Simulation summary

freestanding Hf0.5Zr0.5O2 membrane with (001) faces and 6 cation layers, derived from the tetragonal P42/nmc polymorph, indexed using lattice parameters 3.6, 3.6 and 5.2 Å, alternating planes of hafnium and zirconium, uptake of 2 HCl per 26 Å² cell on each face by PBEsol on r2SCAN+rVV10 geometries (remark: not checked against measurements; the bare film is only metastable) → average adsorption energy E_ads per HCl molecule, referenced to the clean slab (negative if favourable) -1.271 eV
a free-standing (010) film of 6 cation layers cut from polar orthorhombic (Pca21) HfO2, polar axis c, with 1 × (O replaced by NH) on each face per 26 Å² cell by PBEsol on r2SCAN+rVV10 geometries (remark: not checked against measurements; the bare film is only metastable) → E(products) − E(reactants) per O replaced by NH when the bare slab reacts with NH3 and liberates H2O 1.155 eV
wurtzite ZnO (0001) slab model (space group P63mc, 6 cation layers, no substrate), OH⁻/H⁺ adsorbed on the positive/negative polar surface, 2 of each per 2×2 supercell of area 36 Å² by r2SCAN+rVV10 (remark: not checked against measurements; the bare film is only metastable) → reaction energy relative to the bare film per pair of charges added to the surfaces, with uptake of H2O (negative if favorable) -3.107 eV
substrate-free ZrO2 film with a thickness of 8 cation layers, cut parallel to the (101) plane of the polar Pca21 crystal, polar axis: c, adsorbed HF: 3 per face, cell area: 37 Å² by r2SCAN on r2SCAN+rVV10 geometries (remark: not checked against measurements; includes the effect of the field from its faces' net charge; the bare film is only metastable; it may have no barrier to the lower form; only metastable) → average adsorption energy E_ads per HF molecule, referenced to the clean slab (negative if favourable) -2.020 eV